Simulation summary

Si(100)-(2×1), with one H on each dimer atom, etch step (*Si)2(*SiH)SiF + F(g) → (*Si)2SiF2 + *SiH• (F• breaking the Si-Si dimer bond), 1.18 nm² cell / r2SCAN+rVV10 / ZPE correction to the reaction energy (separated reactants → product) 0.04 eV